Calculated properties

Pd4Nd8PbBa3O20 in Pnc2, #30 / HSE06 (remark: 4f levels left out) / computed bandgap energy: 4.15 eV
Rh3Nb(0001) surface in P6_3/mmc, #194 / PBE / E_surf: 2.31 J/m^2
IrB3S3 in Cmc21 / PBEsol / volume: 11.9 Å³/atom
MoHgO4 in C2/c, #15 / HSE06 / computed direct band gap: 3.80 eV